Calculated properties

TM run on Hf2RuRh in Fm-3m finished: density of states within about 0.2 eV of the Fermi energy = 0.809 states/eV per atom, Fermi velocity averaged over the Fermi surface = 4.125 10⁵ m/s
GGA-PBEsol run on TaW2Ru2 in I4/mmm (remark: without LO-TO splitting) finished: highest phonon wavenumber at q = 0 (without LO–TO splitting) = 209 cm⁻¹
r²SCAN run on Cd5ZnSeS3Te2 in Cm, (010)-plane biaxial strain: -3%, cell clamped out of plane finished: strain energy per atom = 19.46 meV/atom, mean in-plane stress (negative in compression) = -3.928 GPa
N12 run on Zn2SnS4 in I-4, keeping the Zn2SnSe4 lattice finished: computed band gap = 1.37 eV
HSE12s run on SnPb5Si2 in I-4 finished: computed band gap = 0.00 eV
r2SCAN+D3(BJ) run on Au2SrSnCl6 in R-3 finished: formation energy from the elements = -1.19 eV/atom
rVV10 run on ScGe2InSe5 in P3m1, keeping the ScGe2BiSe5 lattice finished: density of states within about 0.2 eV of the Fermi energy = 0.380 states/eV per atom
HSE run on Mg2Sc2Zr in I4/mmm finished: average volume per atom = 23.6 A^3/atom
WC run on InGa5P3Sb3 in P3m1, -3% biaxial strain in the (11-20) plane, other dimensions held finished: computed band gap = 0.00 eV
r²SCAN run on AgSn2 in Fm-3m, under biaxial strain of +1.6% in the (111) plane finished: density of states within about 0.2 eV of the Fermi energy = 0.463 states/eV per atom, Fermi velocity averaged over the Fermi surface = 10.61 10⁵ m/s, mean in-plane stress (negative in compression) = -0.160 GPa
r²SCAN run on Ta2W3Nb2 in R-3m finished: formation energy from the elements = -0.04 eV/atom
GGA-PBEsol run on In5Al2P4As3 in R3m, +2.4% biaxial strain in the (0001) plane, other dimensions held finished: minimum optical phonon frequency ω_min at the Γ point (imaginary modes negative) = 29.48 cm⁻¹